DFT results

crystal  space group  case  functional  result
cubic InSc3  -  (110) surface plane, top layer ScIn, then 2 Sc and, on the other side, top layer 2 Sc, then ScIn  DFT (r2SCAN)  surface energy γ̄ (mean of top and bottom surfaces) 1.46 J/m^2; average isotropic surface stress (positive = tensile) 1.0 N/m
Ag2Sr3  No. 148  (0001) surface plane, top layer Sr, then 3 Sr and, on the other side, top layer 3 Sr, then 3 Ag  DFT (r2SCAN)  surface energy γ̄ (mean of top and bottom surfaces) 0.50 J/m^2; average isotropic surface stress (positive = tensile) 0.4 N/m
alpha-Ta3P  -  (001) surface plane, top layer 2 Ta, then TaP and, on the other side, top layer TaP, then 2 Ta  DFT (r2SCAN)  surface energy γ̄ (mean of top and bottom surfaces) 2.69 J/m^2; average isotropic surface stress (positive = tensile) 3.4 N/m
Y3Mg3AgAu2  P-62m  (0001) surface, ending in Mg3Au2 over Y3Ag and, on the other side, ending in Y3Ag over Mg3Au2  DFT (r2SCAN)  surface energy γ̄ (mean of top and bottom surfaces) 1.11 J/m^2; average isotropic surface stress (positive = tensile) 1.0 N/m
Cu7Mn  No. 225  (110) surface plane, top layer 4 Cu, then MnCu3 and, on the other side, top layer MnCu3, then 4 Cu  DFT (r2SCAN)  surface energy γ̄ (mean of top and bottom surfaces) 1.74 J/m^2; average isotropic surface stress (positive = tensile) 1.7 N/m
Zn2GeAs3  Cc  (010) surface, ending in Zn2As2 over ZnGeAs2 and, on the other side, ending in ZnGeAs2 over ZnGeAs2  DFT (r2SCAN)  surface energy γ̄ (mean of top and bottom surfaces) 0.65 J/m^2; average isotropic surface stress (positive = tensile) 0.3 N/m
Al8Cr4Lu  No. 139  (101) surface plane, top layer half a plane of Al, then Al and Cr2Al2 and, on the other side, top layer half a plane of Al, then LuCr2Al2  DFT (r2SCAN)  surface energy γ̄ (mean of top and bottom surfaces) 1.66 J/m^2; average isotropic surface stress (positive = tensile) 0.1 N/m
Er3LaS6  No. 11  (100) surface plane, top layer S, then Er and S and, on the other side, top layer S, then Er, S and S  DFT (r2SCAN)  surface energy γ̄ (mean of top and bottom surfaces) 0.83 J/m^2; average isotropic surface stress (positive = tensile) 0.0 N/m
LaMnSi2  Cmcm  (010) surface, ending in Si over 2 Mn and, on the other side, ending in La over Si  DFT (r2SCAN)  surface energy γ̄ (mean of top and bottom surfaces) 1.47 J/m^2; average isotropic surface stress (positive = tensile) 0.1 N/m
Zn3Zr3N  No. 227  (110) surface plane, top layer half a plane of Zn, then 2 Zr and, on the other side, top layer half a plane of Zn, then Zr2Zn3N  DFT (r2SCAN)  surface energy γ̄ (mean of top and bottom surfaces) 1.98 J/m^2; average isotropic surface stress (positive = tensile) 1.9 N/m
ZrMnSr2O6  No. 225  (311) surface plane, top layer SrO2 (out of SrO3), then Zr and, on the other side, top layer O (out of SrO3), then Mn, SrO3 and Zr  r²SCAN+U  surface energy γ̄ (mean of top and bottom surfaces) 1.56 J/m^2; filled surface-state position with respect to the VB maximum 0.59 eV; average isotropic surface stress (positive = tensile) 0.8 N/m
WScCa2O6  No. 14  (001) surface plane, top layer Ca2O2, then 2 O and, on the other side, top layer 2 O, then ScW  r²SCAN+U  surface energy γ̄ (mean of top and bottom surfaces) 1.31 J/m^2; filled surface-state position with respect to the VB maximum 0.18 eV; average isotropic surface stress (positive = tensile) -0.3 N/m